Calculated properties

Calculations on titanium-doped Hf0.5Zr0.5O2 in the polar Pca2_1 phase, Ti on 6.25% of cation sites ((111) film at +3% biaxial strain, one quasi-random Hf15Zr15Ti2O64 cell, single domain, axis 1 the long one and 3 along the polarization as counted from fluorite) with r²SCAN+rVV10 (remark: not checked against measurements; linear only in small strains; functionals disagree widely) yield a substrate-clamped piezoelectric constant d33,f in the out-of-plane direction of 8.25 pm/V.
Calculations on polar orthorhombic (Pca21) ZrO2 with Sc on 6.25% of the cation sites and compensating vacancies on 1.56% of the O sites ((001) film at 0% biaxial strain, one quasi-random Zr30Sc2O63 cell, single domain, axis 1 the long one and 3 along the polarization as counted from fluorite) with DFT-LDA (remark: not checked against measurements) yield a substrate-clamped piezoelectric constant d33,f in the out-of-plane direction of -4.14 pm/V.
With GGA-PBEsol, we obtain for wurtzite-type GaN with zinc substituted on 8.33% and titanium on 8.33% of the cation sites ((0001) film at 0% biaxial strain, one quasi-random Ga40Zn4Ti4N48 cell, single domain) (remark: the same calculation in r2SCAN+rVV10 missed its lab check) a substrate-clamped piezoelectric constant d33,f in the out-of-plane direction of 2.57 pm/V.
Calculations on wurtzite GaN containing 4.17 at.% boron relative to total cations ((0001) film at +2% biaxial strain, one quasi-random Ga46B2N48 cell, single domain) with r²SCAN+rVV10 (remark: this method missed its lab check) yield a substrate-clamped piezoelectric constant d33,f in the out-of-plane direction of 2.65 pm/V.
Calculations on polar orthorhombic (Pca21) HfO2 with Ca on 3.12% of the cation sites and compensating vacancies on 1.56% of the O sites ((111) film at +3% biaxial strain, one quasi-random Hf31CaO63 cell, single domain, axis 1 the long one and 3 along the polarization as counted from fluorite) with GGA-PBEsol (remark: not checked against measurements; functionals disagree widely) yield a substrate-clamped piezoelectric constant d33,f in the out-of-plane direction of 4.08 pm/V.
Calculations on polar orthorhombic (Pca21) ZrO2 with Mg on 3.12% of the cation sites and compensating vacancies on 1.56% of the O sites ((001) film at +3% biaxial strain, one quasi-random Zr31MgO63 cell, single domain, axis 1 the long one and 3 along the polarization as counted from fluorite) with r²SCAN (remark: not checked against measurements) yield a substrate-clamped piezoelectric constant d33,f in the out-of-plane direction of -17.90 pm/V.
With r²SCAN+rVV10, we obtain for polar orthorhombic (Pca21) HfO2 ((011) film at +3% biaxial strain, single domain, axis 1 the long one and 3 along the polarization as counted from fluorite) (remark: not checked against measurements) a substrate-clamped piezoelectric constant d33,f in the out-of-plane direction of -3.25 pm/V.
Calculations on wurtzite AlN containing 16.7 at.% lanthanum relative to total cations ((0001) film at -3% biaxial strain, one quasi-random Al40La8N48 cell, single domain) with GGA-PBEsol (remark: the same calculation in r2SCAN+rVV10 missed its lab check) yield a substrate-clamped piezoelectric constant d33,f in the out-of-plane direction of 2.74 pm/V.
Calculations on polar orthorhombic (Pca21) ZrO2 with Y on 6.25% of the cation sites and compensating vacancies on 1.56% of the O sites ((001) film at -3% biaxial strain, one quasi-random Zr30Y2O63 cell, single domain, axis 1 the long one and 3 along the polarization as counted from fluorite) with GGA-PBEsol (remark: not checked against measurements; functionals disagree widely) yield a substrate-clamped piezoelectric constant d33,f in the out-of-plane direction of -1.27 pm/V.
With r²SCAN, we obtain for substoichiometric polar Pca2_1 HfO2 with uncompensated oxygen vacancies occupying 3.12% of the O sublattice ((111) film at +2% biaxial strain, Hf32O62 cell, single domain, axis 1 the long one and 3 along the polarization as counted from fluorite) (remark: not checked against measurements) a substrate-clamped piezoelectric constant d33,f in the out-of-plane direction of -0.98 pm/V.
With r²SCAN, we obtain for polar orthorhombic (Pca21) HfO2 with Al on 6.25% of the cation sites and compensating vacancies on 1.56% of the O sites ((001) film at 0% biaxial strain, one quasi-random Hf30Al2O63 cell, single domain, axis 1 the long one and 3 along the polarization as counted from fluorite) (remark: not checked against measurements) a substrate-clamped piezoelectric constant d33,f in the out-of-plane direction of -3.02 pm/V.
With DFT-LDA, we obtain for wurtzite AlN containing 8.33 at.% scandium relative to total cations ((0001) film at +1% biaxial strain, one quasi-random Al44Sc4N48 cell, single domain) (remark: not checked against measurements) a substrate-clamped piezoelectric constant d33,f in the out-of-plane direction of 7.58 pm/V.
Calculations on Si-substituted polar orthorhombic HfO2 (6.25% of cation sites) with plane-by-plane dopant filling of adjacent cation planes normal to the Pca2_1 c axis (stress-free, Hf30Si2O64 cell, single domain, axis 1 the long one and 3 along the polarization as counted from fluorite) with GGA-PBEsol (remark: not checked against measurements) yield an effective piezoelectric coefficient d33,f of a clamped film along c of -3.46 pm/V.
With GGA-PBEsol, we obtain for wurtzite AlN containing 33.3 at.% indium relative to total cations ((0001) film at -1% biaxial strain, one quasi-random Al32In16N48 cell, single domain) (remark: the same calculation in r2SCAN+rVV10 missed its lab check) a substrate-clamped piezoelectric constant d33,f in the out-of-plane direction of 3.39 pm/V.
Calculations on polar orthorhombic (Pca21) Hf0.5Zr0.5O2 with Ca on 3.12% of the cation sites and compensating vacancies on 1.56% of the O sites ((001) film at +3% biaxial strain, one quasi-random Zr16Hf15CaO63 cell, single domain, axis 1 the long one and 3 along the polarization as counted from fluorite) with GGA-PBEsol (remark: not checked against measurements) yield a substrate-clamped piezoelectric constant d33,f in the out-of-plane direction of -7.95 pm/V.
With r²SCAN+rVV10, we obtain for cerium-doped Hf0.5Zr0.5O2 in the polar Pca2_1 phase, Ce on 6.25% of cation sites ((001) film at +1% biaxial strain, one quasi-random Hf15Zr15Ce2O64 cell, single domain, axis 1 the long one and 3 along the polarization as counted from fluorite) (remark: not checked against measurements) a substrate-clamped piezoelectric constant d33,f in the out-of-plane direction of -5.29 pm/V.